Formula  System  Functional  Remark  Result
amorphous In-Zn oxide (In:Zn = 1:3)  O atom (bonded to 5 Zn; to 4 Zn without the defect; 3.82 Å from the defect) at an O vacancy (charge +2; the missing O was bonded to 4 Zn; nearest metals Zn at 2.4 Å, Zn at 2.5 Å, Zn at 2.5 Å, Zn at 2.6 Å and Zn at 2.8 Å)  r2SCAN  such values missed their lab check; a learned potential made the glass  quadrupole coupling C_Q of ¹⁷O 2.14 MHz; field-gradient asymmetry η 0.23
amorphous InGaZnO₄ with a low mass density of 5.53 g cm⁻³  O atom (bonded to 1 In and 2 Ga; 3.13 Å from the defect) at an O vacancy (charge +2; the missing O was bonded to 1 Ga and 2 Zn; nearest metals Zn at 2.3 Å, Ga at 2.3 Å, Ga at 3.0 Å, Zn at 3.2 Å and Ga at 3.8 Å)  HSE06 on r²SCAN geometries  such values missed their lab check; a learned potential made the glass; includes a lasting rearrangement of the glass  quadrupole coupling C_Q of ¹⁷O 5.24 MHz
amorphous In-Ga-Zn oxide (In:Ga:Zn = 2:1:1)  O atom (bonded to 2 In, 1 Ga and 1 Zn; 3.37 Å from the defect) at an O vacancy (charge 0; the missing O was bonded to 4 In; nearest metals In at 1.9 Å, In at 2.2 Å, In at 2.6 Å, In at 2.7 Å and Zn at 3.2 Å)  r2SCAN  such values missed their lab check; a learned potential made the glass  quadrupole coupling C_Q of ¹⁷O 2.73 MHz; field-gradient asymmetry η 0.54
amorphous In-Ga-Zn-O (In:Ga:Zn = 5:1:6)  O atom (bonded to 2 In and 2 Zn; 3.06 Å from the defect) at an O vacancy (charge 0; the missing O was bonded to 1 In, 1 Ga and 1 Zn; nearest metals Zn at 1.5 Å, Ga at 1.7 Å, In at 2.7 Å, Zn at 3.2 Å and Zn at 3.4 Å)  r2SCAN  such values missed their lab check; a learned potential made the glass; it may ionize in a larger cell  quadrupole coupling C_Q of ¹⁷O 2.65 MHz; field-gradient asymmetry η 0.35
amorphous In-Ga-Zn oxide (In:Ga:Zn = 1:2:1)  O atom (bonded to 3 Ga; 3.82 Å from the defect) at interstitial H (charge -1; as H on metal; nearest metals Zn at 1.7 Å, Ga at 1.9 Å, Zn at 2.6 Å, Ga at 2.9 Å and In at 3.0 Å)  HSE06 on r²SCAN geometries  such values missed their lab check; a learned potential made the glass; usually not the lowest form at this charge; includes a lasting rearrangement of the glass  quadrupole coupling C_Q of ¹⁷O 5.81 MHz
amorphous In-Ga-Zn-O (In:Ga:Zn = 1:1:2)  O atom (bonded to 1 In and 3 Zn; 2.92 Å from the defect) at an O vacancy holding one H (charge -1; as H on metal; the missing O was bonded to 2 In and 2 Zn; nearest metals In at 1.7 Å, Zn at 1.9 Å, Zn at 2.0 Å, Zn at 2.6 Å and Zn at 3.3 Å)  r2SCAN  such values missed their lab check; a learned potential made the glass; it may ionize in a larger cell; metals trap two of the electrons, and in HSE06 such forms are almost never as stable as charge +1; includes a lasting rearrangement of the glass  quadrupole coupling C_Q of ¹⁷O 1.24 MHz; field-gradient asymmetry η 0.75
amorphous oxide of In and Ga in the atomic ratio 1:1  O atom (bonded to 2 In and 1 Ga; 3.82 Å from the defect) at interstitial H (charge -1; as a hydroxyl; nearest metals Ga at 2.5 Å, Ga at 2.5 Å, Ga at 2.5 Å, In at 2.5 Å and Ga at 3.1 Å)  r2SCAN  such values missed their lab check; a learned potential made the glass; metals trap two of the electrons, and in HSE06 such forms are almost never as stable as charge +1; includes a lasting rearrangement of the glass  quadrupole coupling C_Q of ¹⁷O 5.91 MHz; field-gradient asymmetry η 0.33
amorphous oxide of In and Ga in the atomic ratio 1:5  O atom (bonded to 3 Ga; 3.47 Å from the defect) at interstitial H (charge -1; as H on metal; nearest metals Ga at 1.6 Å, Ga at 2.6 Å, Ga at 3.1 Å, Ga at 3.2 Å and Ga at 3.3 Å)  HSE06 on r²SCAN geometries  such values missed their lab check; a learned potential made the glass; usually not the lowest form at this charge  quadrupole coupling C_Q of ¹⁷O -4.59 MHz
am-Ga₂O₃  O atom (bonded to 4 Ga at 1.94 to 2.06 Å), defect-free, melt-quenched sample 2  HSE06 on r²SCAN geometries  such values missed their lab check; a learned potential made the glass  quadrupole coupling C_Q of ¹⁷O -2.02 MHz
amorphous In-Ga-Zn-O (In:Ga:Zn = 2:3:1)  O atom (bonded to 2 Ga and 1 Zn; 3.37 Å from the defect) at an O vacancy holding one H (charge -1; as H on metal; the missing O was bonded to 1 In and 2 Ga; nearest metals Ga at 2.0 Å, In at 2.1 Å, Ga at 2.2 Å, Ga at 2.6 Å and Ga at 3.4 Å)  r2SCAN  such values missed their lab check; a learned potential made the glass; it may ionize in a larger cell; metals trap two of the electrons, and in HSE06 such forms are almost never as stable as charge +1  quadrupole coupling C_Q of ¹⁷O 4.19 MHz; field-gradient asymmetry η 0.56
amorphous In-Ga-Zn-O (In:Ga:Zn = 3:2:1)  O atom (bonded to 4 In; 3.84 Å from the defect) at interstitial H (charge -1; as H on metal; nearest metals In at 1.7 Å, Zn at 2.8 Å, In at 3.1 Å, Ga at 3.2 Å and Ga at 3.2 Å)  HSE06 on r²SCAN geometries  such values missed their lab check; a learned potential made the glass; usually not the lowest form at this charge; the sign means little, as η is near 1  quadrupole coupling C_Q of ¹⁷O -2.57 MHz
amorphous In-Ga-Zn oxide (In:Ga:Zn = 2:2:1)  O atom (bonded to 2 In and 1 Zn at 2.06 to 2.13 Å), defect-free, quenched sample 3  r2SCAN  such values missed their lab check; a learned potential made the glass  quadrupole coupling C_Q of ¹⁷O 6.10 MHz; field-gradient asymmetry η 0.29